First-principles data

| formula | space group | case | theory | remark | isotropic ¹¹⁵In hyperfine coupling a [MHz] | axial ¹¹⁵In hyperfine coupling b (A∥ = a + 2b) [MHz] |
|---|---|---|---|---|---|---|
| bixbyite In2O3 | - | In-site vacancy, charge +1, spin 1, on the In site with 6 O at a mean 2.19 Å, about C1 symmetry, nucleus: In with 6 O at 2.11 to 2.23 Å, 2.18 Å from the atom with the most spin | PBEsol on HSE06 geometries | a lower, rearranged state exists; the state is in doubt; the isotropic part lacks core polarization | -49.5 | -0.77 |
| monoclinic InGaZnO4 | P2/m | substitutional S on the O site, Ga and Zn ordered in rows, charge +3, spin 1/2, on the O site with 3 In and 1 Zn at a mean 2.12 Å, about C1 symmetry, nucleus: In with 6 O at 2.13 to 2.23 Å, 3.42 Å from the atom with the most spin | r2SCAN on HSE06 geometries | this charge is never the stable one; the isotropic part lacks core polarization | -58.0 | -1.38 |